Ag2K2Te3 (space group #63) by r2SCAN+rVV10 → average QTAIM charge of K 0.79 e, average QTAIM charge of Ag 0.09 e, average QTAIM charge of Te -0.59 e
VAl13 (space group C2/m) by r²SCAN → average QTAIM charge of V -0.15 e, average QTAIM charge of Al 0.01 e